{"compound": "La4PdPt3P2As2O4", "space_group": "Fmm2", "method": "MACE-MPA-0 (machine-learned potential)", "bulk modulus [GPa]": 89}
{"compound": "Sc-Pt-Pd compound Sc₂PtPd", "space_group": "P4/mmm, no. 123", "system": "Lu_Sc, 1 in 16", "method": "PBEsol", "density of states within about 0.4 eV of the Fermi level [states/eV per atom]": 0.660}
{"compound": "ordered W₀.₅Mo₄.₅Ge₃", "space_group": "C2, no. 5", "system": "vanadium substitutional on Mo (6-fold site), 1 in 18", "method": "PBEsol", "substitution energy [eV]": -0.78}
{"compound": "LaPd₆Te₂ (lanthanum palladium telluride)", "space_group": "I4mm, no. 107", "system": "(100)-oriented surface, 8.2 Å film", "method": "HSE06", "calculated band gap [eV]": 0.00}
{"compound": "La-Pt-Sn compound LaPtSn", "space_group": "P31m, no. 157", "system": "Al_Sn, 1 in 9", "method": "HISS", "density of states within about 0.4 eV of the Fermi level [states/eV per atom]": 0.211}
{"compound": "Au-Cu compound AuCu", "space_group": "Pm-3m, no. 221", "system": "(110)-oriented surface, 10.8 Å film", "method": "WC", "remark": "doubtful: it includes the strain energy of another functional's geometry", "surface energy [J/m2]": 1.26}
{"compound": "Au-Ag-Al compound Au₈Ag₃Al₂", "space_group": "Cmmm, no. 65", "system": "(010)-oriented surface, 14.9 Å film", "method": "HSE12", "calculated band gap [eV]": 0.00}
{"compound": "MgO", "space_group": "Fm-3m", "system": "Cr substituting for Mg, 1 in 27", "method": "AM05", "remark": "doubtful: it includes the strain energy of another functional's geometry", "substitution energy [eV]": 3.67}
{"compound": "LuHOSe(010)", "space_group": "P2₁/m, no. 11", "system": "7.8 Å film", "method": "PBEsol", "electron affinity [eV]": 2.38}
{"compound": "ordered W₀.₇₅Mo₁.₂₅N", "space_group": "Pmm2, no. 25", "system": "neutral v_N (site 2 of 4), 24-atom cell, from the pure elements", "method": "PBEsol", "formation energy [eV]": 0.92}
{"compound": "HfPtS₂Se₂", "space_group": "P3m1, no. 156", "system": "As_Se (next to 3 Pt), 1 in 8", "method": "SevenNet-l3i5+D3(BJ) (machine-learned potential)", "substitution energy [eV]": 0.22}
{"compound": "CsAcS₂ (cesium actinium sulfide)", "space_group": "R3m, no. 160", "system": "neutral v_S (site 2 of 2), 28-atom cell", "method": "PBEsol", "remark": "doubtful: the moment doesn't fit the electron count, so bands are partly filled on this k-mesh", "net spin moment of the cell [μB]": 0.750, "largest spin moment on one atom [μB]": 0.026}
{"compound": "IrIn₂O₆ (iridium indium oxide)", "space_group": "Pnnm, no. 58", "system": "neutral v_In, 36-atom cell, from the pure elements", "method": "SevenNet-l3i5 (machine-learned potential)", "formation energy [eV]": 5.96}
{"compound": "Co-Pt-Ni-Al compound CoPtNi₃Al₃", "space_group": "Pm, no. 6", "system": "neutral Al_Ni (site 2 of 3), 24-atom cell", "method": "r2SCAN+rVV10", "density of states within about 0.4 eV of the Fermi level [states/eV per atom]": 0.495}
{"compound": "ZrCu2Ga", "space_group": "Fm-3m", "method": "SevenNet-0 (machine-learned potential)", "volume [Å³/atom]": 15.3}
{"compound": "ordered Ba₀.₅Sr₀.₅YF₅", "space_group": "C2/m, no. 12", "method": "r2SCAN", "mean electron effective mass [m_e]": 0.64}